amorphous SiO₂ surface at a coverage of 4.1 OH per nm², Si atom (in C6H15O3Si; bonded to 3 O, and to O of the surface) of the adsorbed product of the step O-H* + Si(OEt)4 → O-Si(OEt)3* + EtOH, at a coverage of 0.69/nm² | PBEsol ΔSCF on r2SCAN+rVV10 geometries (remark: its lab check passed, but had no case like this; one small patch, and a learned potential made the glass; the surface is metastable, as it has a lower form; the product may have lower forms) | Si 2p3/2 core-level binding energy (CLBE, from the surface's pre-adsorption vacuum level, aligned to one measured peak) 107.86 eV | binding energy offset of the silicon 2p3/2 photoemission peak from the substrate's own peak -0.73 eV
Si₃N₄ (amorphous, 4.3 NH₂ + 4.3 NH per nm²), surface Si atom (bonded to 4 N; 3.6 Å below the adsorbate-free surface's top heavy atom) beside reacted MeSO3H (split into CH3O3S (on Si) and H (on N)), at a coverage of 0.86/nm² | r2SCAN ΔSCF on r2SCAN+rVV10 geometries (remark: its lab check passed, but had no case like this; one small patch, and a learned potential made the glass; the surface is metastable, as it has a lower form; other products may be lower) | Si 2p3/2 core-level binding energy (CLBE, from the surface's pre-adsorption vacuum level, aligned to one measured peak) 105.41 eV | binding energy offset of the silicon 2p3/2 photoemission peak from the substrate's own peak 0.17 eV | initial-state contribution to the Si 2p3/2 core-level shift relative to the substrate peak 0.20 eV | ΔBE_final(Si 2p3/2) vs. substrate peak -0.03 eV
bare Si(100) p(2×2) surface with tilted dimers, surface Si atom (bonded to 3 Si, and to N of the adsorbate; 0.2 Å below the adsorbate-free surface's top heavy atom) beside the adsorbed product of the step Hf(NEtMe)4 → Hf(NEtMe)3* + NEtMe*, at a coverage of 0.85/nm² | PBEsol ΔSCF on r2SCAN+rVV10 geometries (remark: its lab check passed, but had no case like this; the product may have lower forms) | Si 2p3/2 core-level binding energy (CLBE, from the surface's pre-adsorption vacuum level, aligned to one measured peak) 104.56 eV | binding energy offset of the silicon 2p3/2 photoemission peak from the substrate's own peak 0.22 eV
bare NiSi(010), in the setting Pnma, whose b is the shortest axis, surface Si atom (bonded to 4 Ni, and to O and Ru of the adsorbate; 0.2 Å above the adsorbate-free surface's top heavy atom) beside reacted RuO4 (split into O3Ru (on Ni and Si) and O (on Si)), coverage 0.89 per nm² | PBEsol ΔSCF on r2SCAN+rVV10 geometries (remark: its lab check passed, but had no case like this; the thin slab distorts; the surface is metastable, as it has a lower form; other products may be lower) | Si 2p3/2 BE (vs. E_F, one-point calibration to experiment) 99.79 eV | binding energy offset of the silicon 2p3/2 photoemission peak from the substrate's own peak 0.03 eV
gaseous silicon tetrachloride (SiCl4), Si atom (bonded to 4 Cl), isolated molecule | PBEsol ΔSCF on r2SCAN+rVV10 geometries | Si 2p3/2 XPS binding energy on the vacuum scale with single-line experimental calibration 109.99 eV | Si 2p3/2 core-level shift with respect to Si bound to 4 H atoms in gaseous SiH₄ 2.89 eV
bare RuAl(110), Si atom (in SiH; bonded to H, and to 2 Ru of the surface) of reacted SiH2 (split into SiH (on Ru) and H (on Ru)), coverage 1.00 per nm² | RPBE ΔSCF on r2SCAN+rVV10 geometries (remark: its lab check passed, but had no case like this; other products may be lower) | Si 2p3/2 BE (vs. E_F, one-point calibration to experiment) 99.24 eV
H-terminated Si₀.₅Ge₀.₅(100)-(2×1) (one H per dimer atom), surface Si atom (bonded to H, 2 Si and Ge; 0.1 Å below the surface's top heavy atom) | r2SCAN ΔSCF on r2SCAN+rVV10 geometries (remark: one random arrangement of the alloy) | Si 2p3/2 XPS binding energy on the vacuum scale with single-line experimental calibration 104.13 eV | binding energy offset of the silicon 2p3/2 photoemission peak from the substrate's own peak 0.18 eV | initial-state contribution to the Si 2p3/2 core-level shift relative to the substrate peak -0.11 eV | ΔBE_final(Si 2p3/2) vs. substrate peak 0.29 eV
clean Cu(111), Si atom (in C6H16NSi; bonded to 2 H and N, and to 3 Cu of the surface) of reacted SiH3(NiPr2) (split into C6H16NSi (on Cu) and H (on Cu)), at a coverage of 1.14/nm² | RPBE ΔSCF on r2SCAN+rVV10 geometries (remark: its lab check passed, but had no case like this; other products may be lower) | Si 2p3/2 BE (vs. E_F, one-point calibration to experiment) 100.06 eV
bare CoSi₂(111) slab whose topmost trilayer is Si–Co–Si, surface Si atom (bonded to 3 Co and 2 Si, and to N of the adsorbate; 0.1 Å above the adsorbate-free surface's top heavy atom; one of 2 alike) beside intact adsorbed Zr(NEtMe)4, at a coverage of 0.91/nm² | RPBE ΔSCF on r2SCAN+rVV10 geometries (remark: its lab check passed, but had no case like this) | Si 2p3/2 BE (vs. E_F, one-point calibration to experiment) 99.48 eV | binding energy offset of the silicon 2p3/2 photoemission peak from the substrate's own peak -0.01 eV
clean Ru(0001), Si atom (in H3NSi3; bonded to H and N, and to 2 Ru of the surface; one of 2 alike) of reacted trisilylamine (split into H6NSi3 (on Ru) and 3 × H (on Ru)), at a coverage of 0.99/nm² | RPBE ΔSCF on r2SCAN+rVV10 geometries (remark: its lab check passed, but had no case like this; other products may be lower) | Si 2p3/2 BE (vs. E_F, one-point calibration to experiment) 99.98 eV
amorphous InGaZnO₄ surface at a coverage of 6.9 OH per nm², Si atom (bonded to 4 Cl, and to 2 O of the surface) of intact adsorbed SiCl4, at a coverage of 0.86/nm² | HSE06 ΔSCF on r2SCAN+rVV10 geometries (remark: its lab check passed, but had no case like this; one small patch, and a learned potential made the glass; the surface is metastable, as it has a lower form; at best metastable, as a reacted form is lower) | Si 2p3/2 core-level binding energy (CLBE, from the surface's pre-adsorption vacuum level, aligned to one measured peak) 108.44 eV
(2×2)-O_fcc/Ir(111) at θ_O = 0.25, Si atom (bonded to 4 Cl) of intact adsorbed SiCl4, at a coverage of 0.98/nm² | r2SCAN ΔSCF on r2SCAN+rVV10 geometries (remark: its lab check passed, but had no case like this; at best metastable, as a reacted form is lower) | Si 2p3/2 BE (vs. E_F, one-point calibration to experiment) 103.26 eV
clean C54 TiSi₂(001) surface, Si atom (in C3H9Si; bonded to 3 C, and to Si of the surface) of reacted SiHMe3 (split into C3H9Si (on Si and Ti) and H (on Si and Ti)), at a coverage of 0.64/nm² | PBEsol ΔSCF on r2SCAN+rVV10 geometries (remark: its lab check passed, but had no case like this; the thin slab distorts; the surface is metastable, as it has a lower form; other products may be lower) | Si 2p3/2 BE (vs. E_F, one-point calibration to experiment) 100.20 eV | binding energy offset of the silicon 2p3/2 photoemission peak from the substrate's own peak 1.04 eV
bare AlN (101̄0) substrate, Si atom (bonded to H and 3 N) of intact adsorbed SiH(NMe2)3, at a coverage of 1.08/nm² | HSE06 ΔSCF on r2SCAN+rVV10 geometries (remark: its lab check passed, but had no case like this; at best metastable, as a reacted form is lower) | Si 2p3/2 core-level binding energy (CLBE, from the surface's pre-adsorption vacuum level, aligned to one measured peak) 107.66 eV
bare W(110), Si atom (in ClSi; bonded to Cl, and to 3 W of the surface) of the adsorbed product of the step SiH2Cl2 → SiH2Cl* + Cl*, coverage 0.88 per nm² | PBEsol ΔSCF on r2SCAN+rVV10 geometries (remark: its lab check passed, but had no case like this; the product may have lower forms) | Si 2p3/2 BE (vs. E_F, one-point calibration to experiment) 100.48 eV
clean Mo(110), Si atom (bonded to 2 H and N, and to 2 Mo of the surface; one of 2 alike) of intact adsorbed trisilylamine, at a coverage of 0.89/nm² | PBEsol ΔSCF on r2SCAN+rVV10 geometries (remark: its lab check passed, but had no case like this; partly dissociated, with a bond stretched by over 18%; at best metastable, as a reacted form is lower) | Si 2p3/2 BE (vs. E_F, one-point calibration to experiment) 100.53 eV